DFT results

Task: estimate the r²SCANh result for AgSc₃₁Se₃₂S₁₆ (P1).
Answer: energy of formation -2.01 eV per atom

Q: What does r2SCAN give for LiInSe2 (Fd-3m)?
A: The energy of formation is -0.98 eV per atom.

Task: estimate the OFR2 result for RuPt (R-3m).
Answer: energy of formation 0.09 eV per atom

Task: estimate the r2SCAN result for KScO₂ (Pna2₁).
Answer: energy of formation -2.93 eV per atom